Sn2SiSSe5 in P3m1 / r2SCAN+rVV10 / incompressibility 35 GPa
CoLa6Sn2 in P-62m, hexagonal / DFT-PBEsol / incompressibility 50 GPa
N2PbSiZr4 in P2/m, monoclinic / DFT-HSE06 / incompressibility 153 GPa
CaBeAsH in P3m1, on the lattice of CaBePH / DFT-r2SCAN / incompressibility 89 GPa
In3Ga2N3Sb2 in Imm2 / SevenNet-0 (machine-learned potential) / incompressibility 41 GPa
MoPd5Si4 in P4/mmm, tetragonal / DFT-PBEsol / incompressibility 196 GPa
Ag2CuSbTe4 in I-4 / PET-MAD-S 1.6 (machine-learned potential) / incompressibility 42 GPa
CsHg2PRbSb in P-3m1, trigonal / DFT-PBEsol / incompressibility 26 GPa